Simulation summary

- Ge2PtS6 in C2/m: r2SCAN+rVV10 average distance from S to its 3 nearest neighbors 2.397 Å
- monoclinic Zr3S4Se2 in Cm, monoclinic: r2SCAN+rVV10 average distance from S to its 3 nearest neighbors 2.565 Å
- monoclinic ordered Hf0.5Zr0.5S1.25Te0.75 in Pm, monoclinic: r2SCAN+D3(BJ) average distance from S to its 3 nearest neighbors 2.553 Å
- monoclinic ordered KYSe0.5S1.5 in Cm, monoclinic: DFT (r2SCAN) average distance from S to its 3 nearest neighbors 2.771 Å, average distance from Se to its 3 nearest neighbors 2.873 Å
- monoclinic Cd2PbSeS2 in Cm, monoclinic: DFT (r2SCAN) average distance from S to its 3 nearest neighbors 2.582 Å, average distance from Se to its 3 nearest neighbors 2.686 Å
- monoclinic ordered CsAcSe1.5S0.5 in Pm, monoclinic: DFT (r2SCAN) average distance from S to its 3 nearest neighbors 3.032 Å, average distance from Se to its 3 nearest neighbors 3.141 Å
- triclinic ordered W0.5Mo0.5SeS in P1, triclinic: r2SCAN+D3(BJ) average distance from S to its 3 nearest neighbors 2.400 Å
- triclinic TiHf2Se3S3 in P1, triclinic: r2SCAN+D3(BJ) average distance from S to its 3 nearest neighbors 2.500 Å
- monoclinic ordered ZrSe1.75S0.25 in Cm, monoclinic: r2SCAN+D3(BJ) average distance from S to its 3 nearest neighbors 2.567 Å, average distance from Se to its 3 nearest neighbors 2.689 Å
- Lu2S3 in P21/m: hybrid DFT (HSE06) average distance from S to its 3 nearest neighbors 2.663 Å
- monoclinic ZrHf2S6 in Cm, monoclinic: DFT (r2SCAN) average distance from S to its 3 nearest neighbors 2.548 Å
- monoclinic Sn3TiS8 in P2/m, monoclinic: rVV10 average distance from S to its 3 nearest neighbors 2.583 Å
- monoclinic ordered LiSn0.5Ge0.5Se1.5S0.5 in Cm, monoclinic: hybrid DFT (HSE06) average distance from S to its 3 nearest neighbors 2.406 Å, average distance from Se to its 3 nearest neighbors 2.525 Å
- triclinic Zn4SeS3F4 in P1, triclinic: DFT (r2SCAN) average distance from S to its 3 nearest neighbors 2.258 Å
- monoclinic As4Se3SCl4 in Cm, monoclinic: r2SCAN+D3(BJ) average distance from S to its 3 nearest neighbors 2.443 Å, average distance from Se to its 3 nearest neighbors 2.579 Å
- triclinic AlAgGeSe3S in P1, triclinic: DFT (r2SCAN) average distance from S to its 3 nearest neighbors 2.356 Å